| Crystal | Space group | Case | Theory | Result |
|---|---|---|---|---|
| tetragonal tungsten(VI) oxide | P4/nmm, tetragonal | Er at the W position, 12.5% Er | DFT (PBEsol) | a-axis length 5.389 Å; lattice constant c 3.981 Å; ⟨d⟩ from the doped site to its 6 NNs 2.086 Å; relative change in volume per atom 4.100 % |
| Ba3Ti2PbO9 | P-3m1 | - | r2SCAN meta-GGA | a-axis length 5.774 Å; lattice constant c 7.090 Å |
| cooperite (platinum(II) sulfide) | - | Y at the Pt position, 1 in 16 | r2SCAN meta-GGA | a-axis length 3.524 Å; lattice constant c 6.170 Å; ⟨d⟩ from the doped site to its 4 NNs 2.648 Å; relative change in volume per atom 2.595 % |
| Ge4Si3Sn5 | P3m1, trigonal | Ga at the Ge position (next to 1 Ge and 3 Sn), 1 in 12 | r2SCAN meta-GGA | a-axis length 4.203 Å; lattice constant c 21.07 Å; ⟨d⟩ from the doped site to its 4 NNs 2.554 Å; relative change in volume per atom -0.483 % |
| ordered In0.875Ga0.125As0.625Sb0.375 | Pm, monoclinic | S at the As position (site 4 of 5), 1 in 10 | r2SCAN meta-GGA | a-axis length 6.173 Å; lattice constant b 4.447 Å; lattice constant c 17.58 Å; ⟨d⟩ from the doped site to its 4 NNs 2.636 Å; relative change in volume per atom 0.155 % |
| CGe2 | I-4m2, tetragonal | N at the C position, 10% N | r2SCAN meta-GGA | a-axis length 3.496 Å; lattice constant c 14.88 Å; ⟨d⟩ from the doped site to its 4 NNs 2.090 Å; relative change in volume per atom 0.494 % |
| Ga6Al2As7Sb | Pmm2 | N substituting for As (site 3 of 4), 1 in 14 | r2SCAN meta-GGA | a-axis length 7.990 Å; lattice constant b 7.995 Å; lattice constant c 5.644 Å; ⟨d⟩ from the doped site to its 4 NNs 2.045 Å; relative change in volume per atom -4.095 % |
| Ag3Mg2Sc3 | P-1, triclinic | - | r2SCAN meta-GGA | a-axis length 3.374 Å; lattice constant b 4.925 Å; lattice constant c 10.32 Å |
| ordered LaIr2As0.5P1.5 | P-4m2, tetragonal | Ga at the As position, 1 in 4 | r2SCAN meta-GGA | a-axis length 4.208 Å; lattice constant c 9.803 Å; ⟨d⟩ from the doped site to its 4 NNs 2.447 Å; relative change in volume per atom -0.173 % |
| FeS4Yb2 | I4_1/amd, tetragonal | Ag at the Fe position, 1 in 4 | DFT (PBEsol) | a-axis length 7.578 Å; lattice constant c 10.75 Å; relative change in volume per atom 1.530 % |
| Al5As2InP4 | Pm, monoclinic | - | r2SCAN meta-GGA | a-axis length 6.871 Å; lattice constant b 3.966 Å; lattice constant c 9.711 Å |
| Mg2SiO4 | P-3m1 | In substituting for Si, 1 in 6 | r2SCAN meta-GGA | a-axis length 5.948 Å; lattice constant c 4.884 Å; ⟨d⟩ from the doped site to its 4 NNs 2.036 Å; relative change in volume per atom 2.562 % |
| BaCuN | P4_2/mmc, tetragonal | Mg at the Cu position, 1 in 8 | r2SCAN meta-GGA | a-axis length 3.813 Å; lattice constant c 8.203 Å; ⟨d⟩ from the doped site to its 2 NNs 1.974 Å; relative change in volume per atom 1.964 % |
| Cu5Zr3 | P4/mmm, tetragonal | - | r2SCAN meta-GGA | a-axis length 3.252 Å; lattice constant c 11.92 Å; crystallographic density D_x 7.792 g/cm³; mean nearest-neighbour (NN) spacing 2.674 Å; average distance between Zr and its 9 nearest neighbours 2.792 Å |
| MgZnMo2N4 | P-3m1 | - | r2SCAN meta-GGA | a-axis length 2.899 Å; lattice constant c 10.83 Å |
| Mn5Si3-type Si3Y5 | - | Na at the Si position, 16.7% Na | r2SCAN meta-GGA | a-axis length 8.578 Å; lattice constant c 6.388 Å; ⟨d⟩ from the doped site to its 11 NNs 3.317 Å; relative change in volume per atom 3.558 % |
| lanthanum niobate | I4_1/a, tetragonal | Re at the Nb position, 1 in 8 | r2SCAN meta-GGA | a-axis length 5.405 Å; lattice constant c 11.63 Å; ⟨d⟩ from the doped site to its 4 NNs 1.853 Å; relative change in volume per atom -0.012 % |
| AsAuC2Ti4 | P-6m2, hexagonal | Cu at the Au position, 1 in 4 | r2SCAN meta-GGA | a-axis length 3.122 Å; lattice constant c 12.76 Å; ⟨d⟩ from the doped site to its 12 NNs 2.969 Å; relative change in volume per atom -0.772 % |
| C8MoNb2Ta5 | C2/m, monoclinic | Ti at the Ta position (site 1 of 4), 1 in 10 | r2SCAN meta-GGA | a-axis length 10.88 Å; lattice constant b 6.295 Å; lattice constant c 6.289 Å; ⟨d⟩ from the doped site to its 6 NNs 2.211 Å; relative change in volume per atom -0.515 % |
| MgHgS2 | Cm | - | r2SCAN meta-GGA | a-axis length 13.60 Å; lattice constant b 4.114 Å; lattice constant c 7.047 Å; crystallographic density D_x 4.950 g/cm³; mean nearest-neighbour (NN) spacing 2.475 Å; β angle of the conventional unit cell 100.3 ° |
| AsBiSr2Zn | Cmc2_1, orthorhombic | - | r2SCAN meta-GGA | a-axis length 4.476 Å; lattice constant b 18.76 Å; lattice constant c 7.406 Å |
| CoFe7 | P4/mmm, tetragonal | Ru at the Fe position (site 1 of 4), 1 in 28 | DFT (PBEsol) | a-axis length 3.971 Å; lattice constant c 5.619 Å; ⟨d⟩ from the doped site to its 8 NNs 2.465 Å; relative change in volume per atom 1.236 % |
| Co3GaMg2 | R-3m, rhombohedral | Ni at the Co position, 1 in 12 | DFT (PBEsol) | a-axis length 4.867 Å; lattice constant c 11.78 Å; ⟨d⟩ from the doped site to its 6 NNs 2.458 Å; relative change in volume per atom -0.131 % |
| Al2Br3P3Si2 | P31m, trigonal | - | r2SCAN+D3(BJ) | a-axis length 6.511 Å; lattice constant c 7.295 Å; crystallographic density D_x 2.745 g/cm³; mean nearest-neighbour (NN) spacing 2.232 Å; average interlayer distance d 7.295 Å |